* tetragonal trimanganese silicide in #139: DFT-r2SCAN magnetic moment per atom 0.3 μB per atom
* orthorhombic DyMnGe in #62: DFT-r2SCAN formation energy per atom -0.7 eV per atom
* beta-zinc pyrovanadate: DFT-HSE06 formation energy per atom -2.1 eV per atom
* Mg4TeSe2S in Pmn21: DFT-HSE06 calculated minimum direct band gap 3.63 eV